Simulation summary

Calculations on a C-site vacancy close to the SiO2/4H-SiC interface, model 3 with SiO2 on both polar faces (in 4H-SiC, 6.4 Å from Si-face SiO2/4H-SiC(0001) interface 1, site coordinated by 4 Si) with HSE06 (remark: one site in one model; this method missed its lab check) yield a thermodynamic charge-state transition energy (+1/0) measured from the valence band top of amorphous SiO2 of 4.04 eV, an E_C − E_t (+1/0, a-SiO2) of 3.44 eV, a trap energy E_T − E_V for the 0/-1 transition, with E_V of 4H-SiC of 2.72 eV, a 0/-1 defect level measured down from the conduction-band bottom of 4H-SiC of 0.42 eV, a thermodynamic charge-state transition energy (0/-1) measured from the valence band top of amorphous SiO2 of 5.15 eV and an E_C − E_t (0/-1, a-SiO2) of 2.32 eV.